Simulation summary

We ran r2SCAN molecular dynamics on one impact of a neutral 5 eV H atom on WS₂ in the monolayer limit (incident along the normal, on a line that passes 0.49 Å from S at the top and 1.42 Å from W 1.6 Å below the top, slab at 0 K) (remark: one trajectory, not a mean) and found that its max. H depth relative to the highest host atom (positive below, negative above) is -0.77 Å, its minimum projectile–S distance along the trajectory is 0.99 Å, its minimum projectile–W distance along the trajectory is 2.64 Å, its maximum S recoil energy in the slab is 0.31 eV and its maximum W recoil energy in the slab is 0.05 eV. We ran r2SCAN molecular dynamics on one impact of a neutral 25 eV H atom on reconstructed a-Al₂O₃ surface with F (incident along the normal, aimed at a point 0.1 Å from the highest Al atom, on a line that passes 0.84 Å from F 1.3 Å above the top and 0.10 Å from Al at the top, slab at 0 K) (remark: one trajectory, not a mean; a learned potential made the glass) and found that its max. H depth relative to the highest host atom (positive below, negative above) is -0.67 Å, its minimum projectile–Al distance along the trajectory is 0.74 Å, its minimum projectile–F distance along the trajectory is 0.89 Å, its minimum projectile–O distance along the trajectory is 1.73 Å, its maximum Al recoil energy in the slab is 2.54 eV and its maximum O recoil energy in the slab is 0.37 eV.